DFT results

HSE predicts that AgOsY2C [P4/mmm] has a computed band gap of 0.00 eV.